Simulation summary

the gas-phase abstraction Cu(P(CH3)3)(acac) + Cl → Cu(CH3C(O)CHC(CH2)O)(P(CH3)3) + HCl (acac: acetylacetonate) was studied in transition-state theory with Eckart tunneling on PW6B95-D3(BJ)//ωB97X-D3(BJ) (remark: not checked against measurements; overstated, as the saddle lies below the reactants; the pair may be trapped as a complex), where its log10 of the rate constant in cm³ molecule⁻¹ s⁻¹ (100 °C, high-pressure limit) equals -9.4, its log10 of the rate constant in cm³ molecule⁻¹ s⁻¹ (200 °C, high-pressure limit) equals -9.4, its log10 of the rate constant in cm³ molecule⁻¹ s⁻¹ (300 °C, high-pressure limit) equals -9.4 and its log10 of the rate constant in cm³ molecule⁻¹ s⁻¹ (400 °C, high-pressure limit) equals -9.6. A C atom (in C9H24HfN3; bonded to 2 H, N and C; one of 3 alike) of reacted Hf(NEtMe)4 (split into C9H24HfN3 (on Mo and O) and C3H8N (on Mo)) on Mo(110), with half a layer of O in threefold hollows (2×1) (coverage 0.55 per nm²) was studied in r2SCAN ΔSCF on r2SCAN+rVV10 geometries (remark: not checked against measurements; other products may be lower; the hole is probably overscreened in this small cell; a charge-transfer final state, so the main line may lie higher), where its core-level C 1s binding-energy shift (relative to C bonded to 2 H, N and C in gaseous Hf(NEtMe)4, after adding the adsorbate-free surface's work function) equals 0.22 eV and its final-state (screening) part of the C 1s shift (relative to C bonded to 2 H, N and C in gaseous Hf(NEtMe)4, after adding the adsorbate-free surface's work function) equals -1.20 eV. An O atom (neighbours In at 2.06 Å (which has 5 O), In at 2.08 Å (5 O), In at 2.08 Å (5 O); 2.52 Å from the defect) at an O vacancy (charge +2; the missing O was bonded to 4 In; nearest metals In at 2.4 Å, In at 2.4 Å, In at 2.4 Å, In at 2.5 Å and In at 3.1 Å) in a-In2O3 (1 eV broadening, energies calibrated against the measured ZnO peak) was studied in LAK with a full core hole on r2SCAN geometries (remark: such values missed their lab check; a learned potential made the glass), where its peak energy of the O K-edge absorption (5th of 5 peaks) equals 544.2 eV. Within HSE06, a silicon–vacancy defect pair (Si_As–V_As) in zinc-blende gallium arsenide (F-43m) (charge -1, spin 1/2, about C1 symmetry, nucleus: As with 4 Ga at 2.44 to 2.48 Å, 2.48 Å from the atom with the most spin) (remark: this charge is never the stable one) is found to have a quadrupole coupling eQVzz/h of ⁷⁵As of 28.4 MHz, a field-gradient asymmetry η of 0.36, a net spin on the atom (in its Voronoi cell) of 0.061 electrons, a net s spin on the atom (in its PAW sphere) of 0.005 electrons, a net p spin on the atom (in its PAW sphere) of 0.024 electrons and a net d spin on the atom (in its PAW sphere) of 0.002 electrons. An O atom (bonded to 2 In and 1 Ga; to 3 In and 1 Ga without the defect; 2.63 Å from the defect) at interstitial H (charge -1; as a hydroxyl; nearest metals In at 2.6 Å, In at 2.7 Å, In at 2.8 Å, Zn at 3.2 Å and In at 3.2 Å) in amorphous In-Ga-Zn oxide (In:Ga:Zn = 4:1:1) was studied in r²SCAN (remark: not checked against measurements; a learned potential made the glass; it may ionize in a larger cell; metals trap two of the electrons, and in HSE06 such forms are almost never as stable as charge +1; without the cell's charged background, about 0.2 eV higher per unit of positive charge; with the core hole its sign may differ), where its initial-state O 1s binding-energy shift (relative to its element's mean in the defect-free film) equals -0.01 eV and its initial-state O 1s binding-energy shift (relative to the same atom without the defect) equals -0.55 eV. the first intermediate in the aqueous cleavage of the Si-O bond of Si(NH2)2(OH)-OSiH3 (a cluster model of silicon oxynitride) by HF with HCl (3 further explicit waters, etchant at 1 mol/L, its parts already together, associative path; at this point: adduct) was studied in ωB97M-V/SMD//B3LYP-D4, where its Si-O Wiberg bond order (bond to the leaving group) equals 0.69, its intrinsic atomic orbital charge on the central Si equals 1.87 e, its intrinsic atomic orbital charge on the leaving O equals -1.02 e and its Si-F Wiberg bond order (new bond) equals 0.50. Within rev-vdW-DF2, the Ge_Ti defect 2.2 Å below the Ti(0001) surface (remark: magnetic, but relaxed without spin) is found to have a height of Ge above the clean surface's top atoms of -2.29 Å, a displacement of Ge from the lattice site of 0.12 Å, a distance from Ge to the nearest Ti of 2.73 Å, a Bader charge of Ge of -1.62 e and a largest displacement of a host atom of 0.14 Å. I-substituted cubic ZnS (F-43m) ([I] = 4.0×10²⁰ cm⁻³, 1.56% of S sites) (periodically doped with neutral impurities, r2SCAN cell parameters from before doping, excluding SOC) was studied in r²SCAN (remark: not checked against measurements), where its shift of the valence band edge on doping (aligned at the host's cores) equals -0.012 eV, its spectral weight kept by the valence band edge equals 98 %, its share of the valence band edge on I equals 0.7 %, its shift of the conduction band edge on doping (aligned at the host's cores) equals -0.018 eV, its spectral weight kept by the conduction band edge equals 98 % and its share of the conduction band edge on I equals 0.4 %. a bilayer of BiTeBr (Te-Bi-Br from the bottom) in AbC AcB stacking (site letters run upward through the stack, cations lowercase and anions uppercase) was studied in optB86b-vdW (remark: not checked against measurements), where its electrostatic potential step (vacuum above minus below) equals -1538.9 mV, its interlayer shear mode of rigid layers equals 11.8 cm-1 and its interlayer breathing mode of rigid layers equals 22.2 cm-1. V-O bond breaking by H2O2(aq), without O-O scission, in V2O5 modeled as a VO(OH)2-OVO(OH)2 cluster (3 extra explicit H2O, [etchant] = 1 M, incoming ligand coordinates to the metal first) was studied in ωB97M-V/SMD//B3LYP-D4 (remark: this method missed its lab check; includes the metal's uptake of water; the metal may hold too few waters; forms with a further bridge, which can be much lower, were left out), where its electronic energy of the reactant complex relative to the separated reactants equals -42.3 kJ/mol, its electronic energy of the first transition state relative to the separated reactants (V-O forms) equals -21.2 kJ/mol and its electronic energy of the third transition state relative to the separated reactants (H transfer) equals -36.3 kJ/mol. CH3C(CH2)NH2 on the Ni/Si-terminated NiSi(010) surface (b < a < c setting) was studied in rev-vdW-DF2 (remark: this method missed its lab check on binding energies), where its harmonic free energy of adsorption at 10 Pa (200 °C) equals -0.91 eV, its harmonic free energy of adsorption at 10 Pa (300 °C) equals -0.60 eV and its harmonic free energy of adsorption at 10 Pa (400 °C) equals -0.30 eV. Within RPBE ΔSCF on r2SCAN+rVV10 geometries, a surface Ru atom (bonded to O and 9 Ru, and to C of the adsorbate; 1.1 Å below the adsorbate-free surface's top heavy atom; one of 2 alike) beside intact adsorbed CF on Ru(0001)-(2×2) with 0.25 ML of O in hcp sites (adsorption density 0.99 nm⁻²) (remark: its lab check passed, but had no case like this; at best metastable, as a reacted form is lower) is found to have a core-level Ru 3d5/2 binding energy (from the Fermi level, calibrated to one measured line) of 280.10 eV and a core-level Ru 3d5/2 binding-energy shift (relative to the substrate's own line) of 0.11 eV. Within RPBE//rev-vdW-DF2, the reaction Si2H6* + I* → SiH3SiH2* + HI* on Si-terminated Mo3Si(110) precovered with 5.9 I per nm² (1.35 nm² cell) (remark: the barrier may be too high, as the path starts above the reactants' lowest state; the layer rearranges into a higher form than its reference, and a lower one may exist) is found to have a reverse activation barrier from the separately adsorbed products of 1.80 eV. An yttrium dopant on a lead site (Y_Pb) in rock-salt lead selenide (Fm-3m) (Δμi = 0 for all elements, relative to the elemental phases) was studied in rev-vdW-DF2 with HSE06 band edges (remark: not checked against measurements), where its formation energy with Fermi level in mid gap equals -3.42 eV and its most stable charge with Fermi level in mid gap equals 1 e. Within HSE06, Cd on Al's site in MgAl2O4 spinel (Fd-3m) (remark: a lower state may be missing; a further charge may be stable; not checked against measurements) is found to have a highest stable charge of 1 e and a lowest stable charge of -1 e. Within PBEsol on HSE06 geometries, a magnesium–magnesium defect pair (Mg_B–Mg_B) in boron nitride (BN) (F-43m) (charge -1, spin 1/2, about C2v symmetry, nucleus: Mg with 4 N at 1.82 to 1.86 Å, part of the defect, 1.86 Å from the atom with the most spin, mean of 2 alike) is found to have a quadrupole coupling eQVzz/h of ²⁵Mg of 15.1 MHz and a net spin on the atom (in its Voronoi cell) of 0.016 electrons. Within r2SCAN+rVV10, the reaction La-O + HF → La-F + H-O of one molecule with one La-O bond in La2Hf2O7 (amorphous) (at one 2.39 Å bond picked for a low transition state, with the attacked La bonded to 8 O, and the leaving O to 1 Hf and 2 La at angles of 100° and 115° to the bond, before the molecule comes) (remark: a learned potential made the glass) is found to have a Bader charge of the attacked La of 2.15 e and a Bader charge of the leaving O of -1.33 e. Within HSE06 on r2SCAN geometries, an O atom (bonded to 3 In and 2 Zn; 3.73 Å from the defect) at interstitial H (charge +1; as a hydroxyl; nearest metals Zn at 2.3 Å, In at 2.7 Å, Zn at 2.8 Å, In at 2.9 Å and Zn at 3.0 Å) in amorphous indium zinc oxide with an atomic In:Zn ratio of 1:2 (remark: such values missed their lab check; a learned potential made the glass; includes a lasting rearrangement of the glass) is found to have a quadrupole coupling C_Q of ¹⁷O of 2.38 MHz. An iodine dopant on a selenium site (I_Se) in 2H-molybdenum diselenide (P6_3/mmc) was studied in HSE06 (remark: a charge may not be stable; this method missed its lab check), where its lowest stable charge equals -1 e. A lanthanum–vacancy defect pair (La_Zr–V_O) in monoclinic zirconia (charge 0, spin 1/2, on the O site with 3 Zr at a mean 2.09 Å, about C1 symmetry, nucleus: Zr with 6 O at 2.07 to 2.17 Å, 3.6 Å from the atom with the most spin) was studied in r2SCAN on HSE06 geometries (remark: hardly checked against measurements for such a metal; the orbital term is left out, and may be large; the isotropic part lacks core polarization; in a test radical the isotropic part was over 25% off the all-electron value), where its axial ⁹¹Zr hyperfine coupling b (A∥ = a + 2b) equals -12.5 MHz. the reaction Al(CH3CH(CH2)CH3)(MeCp)* → Al(MeCp)* + CH3CH(CH2)CH3* on Al-terminated D023-ZrAl3(110) was studied in optB88-vdW//rev-vdW-DF2 (remark: the same calculation in rev-vdW-DF2 missed its lab check; the saddle has no imaginary mode on a rigid slab), where its activation barrier from the adsorbed reactant equals 0.18 eV. Within LDA, monoclinic (P21/c) HfO2 with Ti on 6.25% of the cation sites (clamped to the polar phase's (111) plane at -2% biaxial strain, in its own lowest orientation, one quasi-random Hf30Ti2O64 cell) (remark: not checked against measurements; the monoclinic phase is strongly distorted) is found to have an energy relative to the polar Pca21 film of 9.8 meV per formula unit. Within r2SCAN+rVV10, an M-phase (P21/c) Hf0.5Zr0.5O2 (001) film with 6 layers of metal ions and vacuum on both sides (2×1 cell with Hf and Zr in alternating planes, unpassivated surfaces, 1 Ca replacing Hf and 1 O vacancy per 53-Å² cell, dopants in the outer cation layer at the side with the lower vacuum level before doping) (remark: not checked against measurements) is found to have a mean change on doping in the bond vectors of cation layer 1 (counted from the face with the higher vacuum level before doping) of 0.01 Å, a mean change on doping in the bond vectors of cation layer 2 (counted from the face with the higher vacuum level before doping) of 0.01 Å, a mean change on doping in the bond vectors of cation layer 3 (counted from the face with the higher vacuum level before doping) of 0.02 Å, a mean change on doping in the bond vectors of cation layer 4 (counted from the face with the higher vacuum level before doping) of 0.06 Å, a mean change on doping in the bond vectors of cation layer 5 (counted from the face with the higher vacuum level before doping) of 0.17 Å and a mean change on doping in the bond vectors of cation layer 6 (counted from the face with the higher vacuum level before doping) of 0.70 Å. An In atom (neighbours O at 2.06, 2.11, 2.13, 2.15 and 2.22 Å; nearest metal Ga at 2.99 Å) in amorphous indium gallium oxide with an atomic In:Ga ratio of 1:2 (quenched sample no. 5, free of defects) was studied in HSE06 ΔSCF on r2SCAN geometries (remark: not checked against measurements; a learned potential made the glass), where its core-level In 3d binding-energy shift (relative to its element's mean in the defect-free film) equals 0.25 eV. Within detailed balance with unit sticking on optB88-vdW//rev-vdW-DF2, Al(Me-amd)(CH3)2 adsorbed on Al-terminated θ-CuAl2(001) (Me-amd: N,N'-dimethylacetamidinate) (remark: the same calculation in rev-vdW-DF2 missed its lab check on binding energies; some starts fell apart, so it may be short-lived) is found to have a log10 of the desorption rate constant in s⁻¹ (200 °C) of 1.4. [Sc(C10H12N2O8)(H2O)]− in water (pentagonal bipyramidal, singlet, ligand bound by 2 amine N and 4 carboxyl O; ligand, in any protonation state: ethylenediaminetetraacetate) was studied in ωB97M-V/SMD//B3LYP-D4 with 12 explicit outer waters (remark: a structure keeps a stray imaginary mode), where its total intrinsic atomic orbital charge on the outer waters equals -0.21 e. Within RPBE on rescaled rev-vdW-DF2 geometries, H in place of one Ti atom 0.2 Å below the TiN(100) surface (H sits at the side of the vacancy, whose formation is included) (remark: the same calculation in rev-vdW-DF2 missed its lab check on pure metals) is found to have a substitution energy (H taken from gaseous ½ H2, Ti returned to solid Ti) of 3.12 eV. Within scalar-relativistic r2SCAN, a two-atom system of uncharged Os and Hg in free space (lowest state found, repulsive part of V(R), classical collision of moving Os with stationary Hg, lab-frame projectile energy) (remark: not checked against measurements) is found to have a nuclear stopping cross section (at 195 eV) of 565 eV Å², a nuclear stopping cross section (at 585 eV) of 1120 eV Å², a nuclear stopping cross section (at 1948 eV) of 2230 eV Å² and a nuclear stopping cross section (at 5845 eV) of 3910 eV Å². SiH3CH3* → SiH2CH3* + H* over Si-terminated TaSi2(10-12) in the presence of 3.9 N(CH3)2 per nm² (supercell area of 1.53 nm²) was studied in rev-vdW-DF2 (remark: the surface itself rearranges; the layer rearranges into a higher form than its reference, and a lower one may exist; getting through the layer probably has a higher barrier), where its Si-H distance in the transition state (breaking bond) equals 2.14 Å, its magnitude of the transition state's imaginary frequency (rigid slab) equals 303 cm-1, its net Bader charge on the adsorbate in the transition state equals -0.64 e and its zero-point correction to the forward barrier equals -0.06 eV. An Al atom (bonded to 2 C, and to 3 Co of the surface) of intact adsorbed AlEt3 on clean Co(0001) (adsorption density 1.19 nm⁻²) was studied in r2SCAN ΔSCF on r2SCAN+rVV10 geometries (remark: not checked against measurements; partly dissociated, with a bond stretched by over 18%; at best metastable, as a reacted form is lower), where its core-level Al 2p3/2 binding-energy shift (relative to Al bonded to 3 C in gaseous AlEt3, after adding the adsorbate-free surface's work function) equals -1.50 eV, its initial-state part of the Al 2p3/2 shift (relative to Al bonded to 3 C in gaseous AlEt3, after adding the adsorbate-free surface's work function) equals 1.31 eV and its final-state (screening) part of the Al 2p3/2 shift (relative to Al bonded to 3 C in gaseous AlEt3, after adding the adsorbate-free surface's work function) equals -2.81 eV. Within binary-encounter-Bethe (BEB) theory on G0W0 levels//ωB97X-D3(BJ), gaseous GaO (name: gallium monoxide) (remark: not checked against measurements) is found to have a total electron-impact ionization cross section at 100 eV of 5.05 Å², a total electron-impact ionization cross section at 200 eV of 4.34 Å², a total electron-impact ionization cross section at 500 eV of 2.85 Å² and a total electron-impact ionization cross section at 1000 eV of 1.85 Å². Within TASK on r2SCAN geometries, C-doped BAs (F-43m, 6.25% of B sites substituted, 2.3×10²¹ cm⁻³) (periodically doped with neutral impurities, r2SCAN cell parameters from before doping, excluding SOC) (remark: the same calculation in HSE06 missed its lab check; the band is ill-defined at some k-points; the mass is rough, as the band is strongly mixed) is found to have an optical effective mass of the electrons of 0.436 m_e and a unscreened plasma energy of 2.69 eV.